DFT results

Task: estimate the DFT (r2SCAN) result for orthorhombic La2Pd5Ga5 in No. 47.
Answer: interband ε2 (0.5 eV) 106, interband ε2 (0.75 eV) 60, interband ε2 (1 eV) 26, interband ε2 (1.25 eV) 17, interband ε2 (1.5 eV) 14 and interband ε2 (2 eV) 12

Task: estimate the DFT (r2SCAN) result for cubic La4Pd12Cu in No. 229.
Answer: interband ε2 (3 eV) 21 and interband ε2 (5 eV) 9.9

Q: What does DFT (r2SCAN) give for tetragonal Mg2Pd9Te in No. 123?
A: The interband ε2 (3 eV) is 12 and the interband ε2 (5 eV) is 5.0.

Q: What does r²SCAN+rVV10 give for tetragonal RbRhAs in No. 129?
A: The interband ε2 (0.5 eV) is 8.5, the interband ε2 (0.75 eV) is 16, the interband ε2 (1 eV) is 16, the interband ε2 (1.25 eV) is 9.5, the interband ε2 (1.5 eV) is 5.5 and the interband ε2 (2 eV) is 5.3.

Task: estimate the DFT (r2SCAN) result for trigonal CsNb6S8 in No. 147.
Answer: interband ε2 (3 eV) 9.7 and interband ε2 (5 eV) 9.9

Q: What does r²SCAN+rVV10 give for monoclinic Ca3MgNi2 in No. 12?
A: The interband ε2 (0.5 eV) is 73, the interband ε2 (0.75 eV) is 40, the interband ε2 (1 eV) is 26, the interband ε2 (1.25 eV) is 16, the interband ε2 (1.5 eV) is 11 and the interband ε2 (2 eV) is 9.1.

Q: What does DFT (r2SCAN) give for V2Mo in C2/m?
A: The interband ε2 (3 eV) is 22 and the interband ε2 (5 eV) is 13.

Task: estimate the DFT (r2SCAN) result for orthorhombic Ta3NbRu2 in No. 65.
Answer: interband ε2 (0.5 eV) 64, interband ε2 (0.75 eV) 51, interband ε2 (1 eV) 42, interband ε2 (1.25 eV) 41, interband ε2 (1.5 eV) 39 and interband ε2 (2 eV) 39

Q: What does r²SCAN+rVV10 give for SrMnBi2 in I4/mmm?
A: The interband ε2 (3 eV) is 11 and the interband ε2 (5 eV) is 9.3.

Q: What does DFT (r2SCAN) give for orthorhombic Mg2MoGa3 in No. 63?
A: The interband ε2 (0.5 eV) is 21, the interband ε2 (0.75 eV) is 20, the interband ε2 (1 eV) is 13, the interband ε2 (1.25 eV) is 16, the interband ε2 (1.5 eV) is 17 and the interband ε2 (2 eV) is 17.

Task: estimate the DFT (r2SCAN) result for W2Ru5SiB2 in P4/mbm.
Answer: interband ε2 (0.5 eV) 17, interband ε2 (0.75 eV) 14, interband ε2 (1 eV) 20, interband ε2 (1.25 eV) 25, interband ε2 (1.5 eV) 29 and interband ε2 (2 eV) 29

Q: What does DFT (r2SCAN) give for orthorhombic Hf2ZrNiPt2Al3 in No. 38?
A: The interband ε2 (0.5 eV) is 5.8, the interband ε2 (0.75 eV) is 17, the interband ε2 (1 eV) is 34, the interband ε2 (1.25 eV) is 36, the interband ε2 (1.5 eV) is 29 and the interband ε2 (2 eV) is 27.

Q: What does DFT (r2SCAN) give for tetragonal HfZrPdAu in No. 99?
A: The interband ε2 (0.5 eV) is 19, the interband ε2 (0.75 eV) is 39, the interband ε2 (1 eV) is 41, the interband ε2 (1.25 eV) is 30, the interband ε2 (1.5 eV) is 26 and the interband ε2 (2 eV) is 14.

Q: What does DFT (r2SCAN) give for hexagonal Sc3Pd2CuAl3 in No. 189?
A: The interband ε2 (3 eV) is 12 and the interband ε2 (5 eV) is 8.5.

Q: What does r²SCAN+rVV10 give for TiBi4 in P4/mcc?
A: The interband ε2 (3 eV) is 19 and the interband ε2 (5 eV) is 6.8.

Q: What does DFT (r2SCAN) give for ZrNiP in P-6m2?
A: The interband ε2 (0.5 eV) is 4.9, the interband ε2 (0.75 eV) is 7.0, the interband ε2 (1 eV) is 11, the interband ε2 (1.25 eV) is 15, the interband ε2 (1.5 eV) is 21 and the interband ε2 (2 eV) is 14.

Task: estimate the DFT (r2SCAN) result for rhombohedral MgRh4Sn2 in No. 166.
Answer: interband ε2 (3 eV) 11 and interband ε2 (5 eV) 5.4

Q: What does r²SCAN+rVV10 give for orthorhombic Tl3Se2S in No. 71?
A: The interband ε2 (0.5 eV) is 37, the interband ε2 (0.75 eV) is 7.3, the interband ε2 (1 eV) is 2.2, the interband ε2 (1.25 eV) is 1.1, the interband ε2 (1.5 eV) is 1.6 and the interband ε2 (2 eV) is 16.

Q: What does DFT (r2SCAN) give for tetragonal Fe4CoPt3 in No. 139?
A: The interband ε2 (0.5 eV) is 38, the interband ε2 (0.75 eV) is 29, the interband ε2 (1 eV) is 21, the interband ε2 (1.25 eV) is 22, the interband ε2 (1.5 eV) is 25 and the interband ε2 (2 eV) is 25.

Q: What does DFT (r2SCAN) give for Cu9Au2Ge in P4/mmm?
A: The interband ε2 (0.5 eV) is 91, the interband ε2 (0.75 eV) is 37, the interband ε2 (1 eV) is 17, the interband ε2 (1.25 eV) is 10, the interband ε2 (1.5 eV) is 10 and the interband ε2 (2 eV) is 10.

Q: What does r²SCAN+rVV10 give for Th5GeSe4 in Immm?
A: The interband ε2 (3 eV) is 7.9 and the interband ε2 (5 eV) is 4.6.

Q: What does DFT (r2SCAN) give for MoFe5 in F-43m?
A: The interband ε2 (0.5 eV) is 76, the interband ε2 (0.75 eV) is 61, the interband ε2 (1 eV) is 38, the interband ε2 (1.25 eV) is 28, the interband ε2 (1.5 eV) is 37 and the interband ε2 (2 eV) is 30.

Q: What does DFT (r2SCAN) give for Ta5Mo4Pt in P4/mmm?
A: The interband ε2 (3 eV) is 18 and the interband ε2 (5 eV) is 17.

Q: What does DFT (r2SCAN) give for hexagonal Mn4AlSiC2 in No. 187?
A: The interband ε2 (0.5 eV) is 34, the interband ε2 (0.75 eV) is 34, the interband ε2 (1 eV) is 26, the interband ε2 (1.25 eV) is 22, the interband ε2 (1.5 eV) is 21 and the interband ε2 (2 eV) is 26.